r2SCAN+rVV10 gives Ge₁₃Sn (P1, no. 1) a near-Fermi-level density of states (DOS, window half-width ≈ 0.4 eV) of 0.024 states/eV per atom.
DFT (r2SCAN) predicts that the (11-20) surface of Ir3Co (R-3m) (6.7 Å film) has a net spin moment of 0.7 μ_B/atom.
DFT (r2SCAN) gives Co₂SnZr₂ (P4/mbm, no. 127) a near-Fermi-level density of states (DOS, window half-width ≈ 0.2 eV) of 0.742 states/eV per atom.
OFR2 predicts that the neutral Co vacancy (next to 6 Co) in Co₇CuTa₃Ti (P3m1, no. 156) (36-atom cell, μi = μi(pure element)) (remark: doubtful: it includes the strain energy of another functional's geometry) has a ΔEf of 2.4 eV.
HSE06+D3(BJ) predicts that a Sb-for-Ge substitution (next to 6 Se) in GeSSe₃Sn (P3m1, no. 156) (1 in every 6 substituted) (remark: doubtful) has a net magnetic moment of the simulation cell (spin only) of 0.500 Bohr magnetons and a max. atomic spin moment ms of 0.059 Bohr magnetons.
DFT-PBEsol gives a neutral Mg vacancy (site 6 of 7) in Mg14GaSn (Amm2) (32-atom cell) a near-Fermi-level density of states (DOS, window half-width ≈ 0.4 eV) of 0.393 states/eV per atom.
r2SCAN+D3(BJ) gives the (100) surface plane of As₃GaIn₂ (Cmc2₁, no. 36) (film 12.3 angstroms in thickness) a calculated Eg of 1.2 eV.
DFT (LDA) predicts that the (110) surface plane of CoTi₄Zr (P4/mmm, no. 123) (film 8.3 angstroms in thickness) has a near-Fermi-level density of states (DOS, window half-width ≈ 0.2 eV) of 1.283 states/eV per atom and a max. atomic spin moment ms of 0.002 Bohr magnetons.
DFT-PBEsol predicts that the (11-20) surface plane of AsTe₂Tl (R3m, no. 160) (film 4.2 angstroms in thickness) has an ionization energy of 4.7 eV.
SOGGA gives the (100) surface plane of Ag₂Al₂La (I4/mmm, no. 139) (film 6.7 angstroms in thickness) a workfunction of 3.7 eV.
DFT (r2SCAN) predicts that Bi₄MgO₈ (P-1, no. 2) has a calculated largest energy gap near the Fermi level of 1.092 eV and a calculated occupied-unoccupied gap of 1.092 eV.
DFT (r2SCAN) gives the (110) surface plane of As₂CaHgSr (Cmc2₁, no. 36) (film 12.7 angstroms in thickness) a surface energy σ of 0.9 J m-2.